DFT results

Within transition-state theory on r2SCAN+rVV10, the reaction C3H8(g) → CH(CH3)2* + H* (dissociative adsorption; CH(CH3)2 goes to the Al atom and H to the N atom) at two bonded surface atoms (bare Al and bare N) on clean AlN (10-10) (1.23 nm² simulation cell) (remark: this method missed its lab check on barriers) is found to have a decadic logarithm of the rate per available site in 1/s, from the gas phase over the barrier, at 1 Torr and 1100 °C of 1.2, a decadic logarithm of the rate per available site in 1/s, from the gas phase over the barrier, at 1 Torr and 1350 °C of 1.4, a decadic logarithm of the rate per available site in 1/s, from the gas phase over the barrier, at 1 Torr and 1600 °C of 1.6, a log10 of the rate constant in s⁻¹ from the adsorbed state at 1100 °C of 9.9, a log10 of the rate constant in s⁻¹ from the adsorbed state at 1350 °C of 10.4 and a log10 of the rate constant in s⁻¹ from the adsorbed state at 1600 °C of 10.7. N_i diffusion in Ta2AlC [P63/mmc] (highest saddle point for diffusion in the (001) plane, N coordinated by 2 Al and 1 Ta) was studied in r²SCAN, where its minimum N-Al distance equals 1.87 Å, its minimum N-Ta distance equals 2.04 Å, its shortest distance from N to any Al site of the undistorted host lattice equals 1.65 Å and its site-to-site distance d for the N jump equals 2.00 Å.